Computed values

Calculations on the (110) facet of ordered Mg0.25Hg0.75Se (P-43m) (MgHgSe2-terminated, with Hg2Se2 beneath, from the bulk band edges) with HSE06 yield a VBM depth below vacuum of 5.97 eV.